First-principles data

- Ta2VO6 (P42/mnm): r2SCAN+U crystal density 8.09 g/cm³, energy relative to competing phases -60 meV/atom